Computed values

[r2SCAN+rVV10] a (101) superlattice of rutile TiO2 and SiO2, 3 and 1 cation planes in turn, stress-free, space group P21/c (remark: not checked against measurements): effective coordination number of Si = 5.7, Δr_max(Si) from the ideal site = 0.00 angstrom, Δr_max(O) from the ideal site = 0.18 angstrom